Crystal  Space group  Method  Remark  Highest Γ-point phonon frequency [1/cm]
orthorhombic PtIrGeSi  Pmn2_1  DFT-PBEsol  without LO-TO splitting  401
hexagonal Mo2BSi  P6_3/mmc  PET-OMat-S (machine-learned potential)  without LO-TO splitting  606